1. a free-standing (110) film of 8 cation layers cut from polar orthorhombic (Pca21) HfO2, polar axis c, with 3 NH3 taken up on each face per 36 Å² cell: r2SCAN+rVV10 (remark: not checked against measurements) polar displacement at the film center normalized to the bulk value (along the bulk polar direction) 95 %, magnitude of the in-plane cation off-centering relative to the anions at the slab center 0.272 Å, magnitude of the out-of-plane cation off-centering relative to the anions at the slab center 0.000 Å
2. free-standing (101) slab of polar orthorhombic (Pca21) ZrO2 with 6 cation layers, spontaneous polarization along c, positive termination gains 1 F⁻ and negative termination has 1 O swapped for F, both per 37 Å²: r2SCAN+rVV10 (remark: not checked against measurements) polar displacement at the film center normalized to the bulk value (along the bulk polar direction) 110 %, magnitude of the in-plane cation off-centering relative to the anions at the slab center 0.213 Å, u_cation − u_anion at the slab center, projected on the normal pointing to the positive face 0.235 Å
3. free-standing (111) slab of polar orthorhombic (Pca21) Hf0.5Zr0.5O2 with 5 cation layers, polar axis c, Hf and Zr in alternate planes, with 1 × (O replaced by N on the positive face and H⁺ added on the negative face) per 45 Å² cell: r2SCAN+rVV10 (remark: not checked against measurements) polar displacement at the film center normalized to the bulk value (along the bulk polar direction) 103 %, magnitude of the in-plane cation off-centering relative to the anions at the slab center 0.239 Å, u_cation − u_anion at the slab center, projected on the normal pointing to the positive face 0.176 Å
4. unsupported (10-10) nanosheet of 6 cation layers taken from the wurtzite polymorph of GaN (P6_3mc), 2 by 1 cell, each surface having taken up 5 H2O for every 33 Å²: r2SCAN+rVV10 (remark: not checked against measurements) polar displacement at the film center normalized to the bulk value (along the bulk polar direction) 100 %, magnitude of the in-plane cation off-centering relative to the anions at the slab center 0.640 Å, magnitude of the out-of-plane cation off-centering relative to the anions at the slab center 0.000 Å